ZnY4Ge3 in P4/mmm | r²SCAN | density: 5.893 g/cm³ | mean distance to the nearest neighbour: 3.094 Å | lattice constant a: 4.804 Å | lattice constant c: 7.801 Å | mean distance from the Ge site to its 8 nearest neighbours: 3.094 Å
MgCd3SeS3 in R3m | LDA | static permittivity: 9
SnPt2Zr2Si in R3m | GGA-PBEsol (remark: without LO-TO splitting) | top optical phonon: 281 cm-1
CoPt3 in Pm-3m | MEAM (force field) (remark: without LO-TO splitting) | top optical phonon: 208 cm-1
Zn5MgSe6 in Cm | GGA-PBEsol | energy of formation: -0.7 eV/atom
AgBa2SbO6 in I4/m | r²SCAN | mean electron mass: 2.29 m_e
Zr4N in Pm-3m | TM | energy of formation: -0.8 eV/atom
wurtzite indium(III) phosphide, shear strain of +3% between the [11-20] and [0001] directions | GGA-PBEsol | energy relative to the unstrained cell: 1.888 meV/atom | shear stress: 0.799 GPa